{"formula": "the reaction (CH3)3CNH2* → (CH3)3CNH* + H* on Mo(110) precovered with 3.6 PF3 per nm²", "case": "1.12 nm² cell", "xc": "rev-vdW-DF2", "remark": "this method missed its lab check on clean surfaces' barriers; any barrier to entering the layer is left out", "TS energy vs. gas-phase reactant [eV]": -0.85}